First-principles data

Formula; Symmetry; System; Method; Remark; Result
Mo1 Ta1; -; slab cut parallel to the (010) plane, slab thickness ca. 14 Å, Miller indices {110} referred to the underlying cubic lattice; PBEsol; -; DOS within ~0.2 eV of EF 0.764 states/eV per atom
rhombohedral As1 Ga1 In1 P1; No. 160; neutral Ga self-interstitial (Ga_i), +1.5% biaxial strain in the (0001) plane of the ordered structure, 28-atom supercell, referenced to the pure elements; PBEsol; doubtful: it includes the strain energy of another functional's geometry; defect formation energy 2.30 eV